Computed values

Compound	Space group	Method	Remark	Result
ScTe₃	Cmcm, orthorhombic	r2SCAN+rVV10	-	ħω_p,b 0.58 eV; plasma frequency along the c axis 7.69 eV; maximum directional plasma frequency ωp,max 7.69 eV
Cs₄SrO₃	Pbca, orthorhombic	r²SCAN	-	mass per unit volume 4.40 g/cc; energy relative to the most stable decomposition products 109 meV per atom; cohesive energy of the solid 3.10 eV per atom
InNbI₃	P-1, triclinic	r2SCAN+rVV10	-	ΔEf -0.46 eV per atom
CaCuVO₄(OH)	P2₁2₁2₁, orthorhombic	r²SCAN	the magnetic order is undecided	maximum local moment m_max 0.69 Bohr magnetons; μ0M 0.12 T; energy advantage of parallel spin alignment over the best alternative arrangement 0.0 meV per magnetic atom